ωB97M-V//PBE0-D3(BJ) predicts that the gas-phase reaction Sn(NEt2)4 → SnH(NEt2)3 + EtN=CHMe (remark: not checked against measurements) has an enthalpy of activation at 298 K (one step) of 214.6 kJ/mol, a single-step barrier height in Gibbs free energy at 298 K and 1 bar of 215 kJ/mol, a single-step barrier height in Gibbs free energy at 500 K and 1 bar of 216 kJ/mol and a single-step barrier height in Gibbs free energy at 700 K and 1 bar of 216 kJ/mol.

ωB97M-V//PBE0-D3(BJ) predicts that the gas-phase reaction InMe3 + NH3 → InMe2(NH2) + CH4 (remark: not checked against measurements; the barrier from the reactants' complex may be much higher) has a one-step activation enthalpy at 298 K relative to the separated reactants of 70.2 kJ/mol, a Δ‡G (one step, 298 K, 1 bar, from separated reactants) of 115 kJ/mol, a Δ‡G (one step, 500 K, 1 bar, from separated reactants) of 145 kJ/mol and a Δ‡G (one step, 700 K, 1 bar, from separated reactants) of 174 kJ/mol.

r2SCAN-D4//ωB97X-D3(BJ) gives the gas-phase reaction HF + cyclo[NHSiH2NHSiH2] → NH2SiH2NHSiH2F (second reactant: a molecular model of a silazane ring of two Si; surface modeled: silicon nitride) (remark: not checked against measurements; a structure keeps a stray imaginary mode) an activation enthalpy at 298 K relative to the separated reactants on the singlet surface of 17.5 kJ/mol.

PW6B95-D3(BJ)//ωB97X-D3(BJ) gives the gas-phase reaction WCl5 + Si(OH)(CH3)(OSiH3)2 → W(OSi(CH3)(OSiH3)2)Cl4 + HCl (second reactant: a molecular model of a silanol beside a methyl; surface modeled: a low-k organosilicate) (remark: not checked against measurements; strong spin-orbit coupling is left out) an enthalpy of activation at 298 K (doublet pathway, from separated reactants) of -28.3 kJ/mol.

PBE0-D3(BJ)//ωB97X-D3(BJ) predicts that the gas-phase reaction MoF6 + cyclo[CH2SiH2CH2SiH2] → Mo(CH2SiH2CH2SiH2F)F5 (second reactant: a molecular model of a carbosilane ring of two Si; surface modeled: a low-k organosilicate) (remark: not checked against measurements) has an activation enthalpy at 298 K relative to the separated reactants on the singlet surface of 125.8 kJ/mol.

PBE0-D3(BJ)//ωB97X-D3(BJ) gives the gas-phase oxidative addition Rh(acac)(CO) + N2H4 → Rh(acac)(NH2)2(CO) (acac: acetylacetonate) (remark: the same calculation in ωB97M-V missed its lab check on activation energies; spin-contaminated) an activation enthalpy at 298 K relative to the separated reactants on the singlet surface of 36.2 kJ/mol.

ωB97M(2)//PBE0-D3(BJ) predicts that the gas-phase reaction Ru(MeCp)(dmpd) + NH3 → Ru(MeCp)(NH2) + Hdmpd (dmpd: 2,4-dimethylpentadienyl) (remark: not checked against measurements; the saddle lies below the separated products; the barrier from the reactants' complex may be much higher) has a one-step activation enthalpy at 298 K relative to the separated reactants of 104.7 kJ/mol.

ωB97M-V//ωB97X-D3(BJ) gives the gas-phase reaction SiF₄ + HCl → SiClF₃ + HF (remark: this method missed its lab check on activation energies) an activation enthalpy at 298 K relative to the separated reactants on the singlet surface of 153.0 kJ/mol.

PBE0-D3(BJ) gives the gas-phase reaction Sb(NMe2)3 + HF → SbF(NMe2)2 + HNMe2 (remark: not checked against measurements; the reactants first form a complex; the barrier from the reactants' complex may be much higher) a one-step activation enthalpy at 298 K relative to the separated reactants of -46.4 kJ/mol and an entropy of activation at 298 K and 1 bar (elementary step, from separated reactants) of -146 J/(mol K).

PW6B95-D3(BJ)//ωB97X-D3(BJ) gives the gas-phase addition RuOF4 + CH3OH → Ru(CH3O)(OH)F4 (remark: not checked against measurements; spin-contaminated) an enthalpy of activation at 298 K (triplet pathway, from separated reactants) of 86.1 kJ/mol.

ωB97M-V//PBE0-D3(BJ) gives the gas-phase reaction GeCl3(NHiPr) → GeCl3(NH2) + propene (remark: not checked against measurements) an enthalpy of activation at 298 K (one step) of 285.4 kJ/mol, a single-step barrier height in Gibbs free energy at 298 K and 1 bar of 284 kJ/mol, a single-step barrier height in Gibbs free energy at 500 K and 1 bar of 283 kJ/mol and a single-step barrier height in Gibbs free energy at 700 K and 1 bar of 282 kJ/mol.

PBE0-D3(BJ) predicts that the gas-phase reaction Ti(tBu)Cl3 → TiHCl3 + Me2C=CH2 (remark: not checked against measurements; the saddle lies below the separated products) has an enthalpy of activation at 298 K (one step) of 136.8 kJ/mol and a Δ‡S (one step, 298 K, 1 bar) of -4 J/(mol K).

PBE0-D3(BJ)//ωB97X-D3(BJ) gives the gas-phase reaction H2O + SiF(OSiH3)3 → HF + Si(OH)(OSiH3)3 (second reactant: a molecular model of a fluoride; surface modeled: silica) (remark: not checked against measurements) an activation enthalpy at 298 K relative to the separated reactants on the singlet surface of 99.6 kJ/mol.

ωB97M-V//ωB97X-D3(BJ) gives the gas-phase formation of Ta(SiH₃)I₄ and HI from TaI₅ and SiH₄ by silylation (remark: not checked against measurements) an activation enthalpy at 298 K relative to the separated reactants on the singlet surface of 104.2 kJ/mol.

ωB97M-V//ωB97X-D3(BJ) predicts that the gas-phase oxidative addition of N₂H₄ to PtCl₂(CO) to form Pt(NH₂)₂Cl₂(CO) (remark: this method missed its lab check on activation energies; spin-contaminated) has an activation enthalpy at 298 K relative to the separated reactants on the singlet surface of 53.9 kJ/mol.

CCSD(T)//PBE0-D3(BJ) predicts that the gas-phase reaction MoOBr3 + SiH4 → Mo(O)HBr2 + SiH3Br (remark: not checked against measurements) has a one-step activation enthalpy at 298 K relative to the separated reactants of 53.7 kJ/mol.

ωB97M(2)//PBE0-D3(BJ) gives the gas-phase reaction ZnH(OSiMe3) → Zn + SiMe3(OH) (remark: not checked against measurements) an enthalpy of activation at 298 K (one step) of 290.2 kJ/mol.

CCSD(T)//PBE0-D3(BJ) predicts that the gas-phase reaction SiI4 + HF → SiFI3 + HI (remark: not checked against measurements; the barrier from the reactants' complex may be much higher) has a one-step activation enthalpy at 298 K relative to the separated reactants of 132.3 kJ/mol.

optB88-vdW//PBE0-D3(BJ) predicts that the gas-phase reaction Si(CH3)3(OC(CF3)(CHC(CF3)(O))) → Si(CH2)(CH3)(OC(CF3)(CHC(CF3)(O))) + CH4 (remark: the same calculation in ωB97M-V missed its lab check on main-group barriers) has an activation enthalpy at 298 K (one step) of 315.1 kJ/mol.

rev-vdW-DF2//PBE0-D3(BJ) predicts that the gas-phase reaction CH2C(OH)CHCO → CH2CCCO + H2O (remark: the same calculation in ωB97M-V missed its lab check on main-group barriers) has an activation enthalpy at 298 K (one step) of 228.2 kJ/mol.

PBE0-D3(BJ)//ωB97X-D3(BJ) predicts that the gas-phase silylation InF3 + Si2H6 → In(SiH3)F2 + SiH3F (remark: not checked against measurements) has an activation enthalpy at 298 K relative to the separated reactants on the singlet surface of 4.4 kJ/mol.

r2SCAN-D4//ωB97X-D3(BJ) gives the gas-phase oxidative addition MoHCp(CO)2 + NH3 → MoH2(NH2)Cp(CO)2 (remark: the same calculation in ωB97M-V missed its lab check on activation energies) an activation enthalpy at 298 K relative to the separated reactants on the singlet surface of 6.3 kJ/mol.

CCSD(T)//ωB97X-D3(BJ) predicts that the gas-phase reaction SiH₂Cl₂ + HI → SiH₂ClI + HCl (remark: the same calculation in ωB97M-V missed its lab check on activation energies; its basis overbinds saddles with such heavy atoms, so the barrier is probably too low) has an activation enthalpy at 298 K relative to the separated reactants on the singlet surface of 157.5 kJ/mol.

ωB97M-V//ωB97X-D3(BJ) gives the gas-phase addition of N₂H₄ to MoO₂F₂ to form MoO(NH₂NH)(OH)F₂ (remark: not checked against measurements) an activation enthalpy at 298 K relative to the separated reactants on the singlet surface of 55.6 kJ/mol.

ωB97M-V//PBE0-D3(BJ) predicts that the gas-phase reaction GeMe3(O2CH) → GeHMe3 + CO2 (remark: not checked against measurements) has an enthalpy of activation at 298 K (one step) of 201.9 kJ/mol, a single-step barrier height in Gibbs free energy at 298 K and 1 bar of 203 kJ/mol, a single-step barrier height in Gibbs free energy at 500 K and 1 bar of 204 kJ/mol and a single-step barrier height in Gibbs free energy at 700 K and 1 bar of 205 kJ/mol.

r2SCAN-D4//PBE0-D3(BJ) gives the gas-phase reaction Pt(MeCp)Me3 + NH3 → Pt(MeCp)Me2(NH2) + CH4 (remark: not checked against measurements; the barrier from the reactants' complex may be much higher) a one-step activation enthalpy at 298 K relative to the separated reactants of 168.6 kJ/mol.

PBE0-D3(BJ)//ωB97X-D3(BJ) gives the gas-phase reaction HfI4 + Si(OCH3)(OSiH3)3 → Hf(OSi(OSiH3)3)I3 + CH3I (second reactant: a molecular model of a methoxy group; surface modeled: silica) (remark: not checked against measurements; another of the model's groups binds in the highest saddle, which may lie too low) an activation enthalpy at 298 K relative to the separated reactants on the singlet surface of 115.8 kJ/mol.

PBE0-D3(BJ) predicts that the gas-phase reaction HiPr-amd → CH3CH(CH3)NHC(CH3)NH + CH3CHCH2 (HiPr-amd: N,N'-diisopropylacetamidine) (remark: the same calculation in ωB97M-V missed its lab check on main-group barriers) has an activation enthalpy at 298 K (one step) of 256.1 kJ/mol and a ΔS‡ at 298 K and 1 bar for one step of -6 J/(mol K).

PBE0-D3(BJ)//ωB97X-D3(BJ) gives the gas-phase protolysis Ti(N(CH3)2)4 + N2H4 → Ti(N(CH3)2)3(NH2NH) + HN(CH3)2 (remark: the same calculation in ωB97M-V missed its lab check on activation energies) an activation enthalpy at 298 K relative to the separated reactants on the singlet surface of 27.8 kJ/mol.

PBE0-D3(BJ)//ωB97X-D3(BJ) predicts that the gas-phase reaction SiH₃N(CH₃)₂ + CH₃OH → SiH₃OCH₃ + HN(CH₃)₂ (remark: the same calculation in ωB97M-V missed its lab check on activation energies) has an activation enthalpy at 298 K relative to the separated reactants on the singlet surface of 43.9 kJ/mol.

r2SCAN-D4//ωB97X-D3(BJ) gives the gas-phase abstraction reaction of Al(CH₃)₂Cl with CH₃ to give Al(CH₃)₂ and CH₃Cl (remark: the same calculation in ωB97M-V missed its lab check on activation energies; the saddle lies below the separated products) an enthalpy of activation at 298 K (doublet pathway, from separated reactants) of 129.0 kJ/mol.

CCSD(T)//ωB97X-D3(BJ) predicts that the gas-phase reaction NbF₅ + CH₃OH → Nb(CH₃O)F₄ + HF (remark: the same calculation in ωB97M-V missed its lab check on activation energies; the saddle lies below the separated products; its basis overbinds saddles with such heavy atoms, so the barrier is probably too low) has an activation enthalpy at 298 K relative to the separated reactants on the singlet surface of -10.2 kJ/mol.